Simulation summary

CBTS (C2) by r²SCAN (remark: signs depend on the cell's orientation) -> piezoelectric stress coefficient (e14) 0.17 C/m², piezoelectric stress coefficient (e16) -0.12 C/m², piezoelectric stress coefficient (e21) -0.15 C/m², piezoelectric stress coefficient (e22) -0.15 C/m², piezoelectric stress coefficient (e23) -0.07 C/m², piezoelectric stress coefficient (e25) 0.20 C/m²